First-principles data

| formula | space group | system | theory | remark | result |
|---|---|---|---|---|---|
| Sn5Pb3Si2 | Imm2 | - | MS0 | doubtful: it includes the strain energy of another functional's geometry | formation enthalpy 0.22 eV per atom |
| MnMgSe2 | P-4m2 | 6 GPa | PBEsol+SOC | - | maximum atom-resolved spin moment 4.209 μB; largest absolute orbital contribution to an atom's magnetic moment 0.013 μB |
| GaW3C2 | P6_3/mmc | - | revTPSS | doubtful: it includes the strain energy of another functional's geometry | formation enthalpy 0.09 eV per atom |
| ordered Hg0.5Zn0.5O | R-3m | (10-10)-plane biaxial strain: -2.4% | DFT-PBEsol | doubtful: a label or description may not fit the structure that was computed | electron effective mass 0.44 mₑ |
| MnCrF6 | R-3 | on the lattice of CdCrF6 | r²SCAN+rVV10 | - | electronic density of states near the Fermi level (within about 0.2 eV) 0.664 states/eV per atom; spin polarization ratio near the Fermi energy 100 %; maximum atom-resolved spin moment 3.640 μB |
| ScCaNaF6 | P3 | using the NaCaYF6 cell parameters | DFT-r2SCAN | - | calculated energy band gap 6.70 eV |
| CdHgMgS3 | P3m1 | using the MgHgZnS3 cell parameters | GW (G₀W₀@PBE) | - | calculated lowest direct band-gap energy E_dir 1.567 eV |
| Cu2CdO4 | I41/a | - | r²SCAN+D4 | doubtful: it includes the strain energy of another functional's geometry | formation enthalpy -0.91 eV per atom |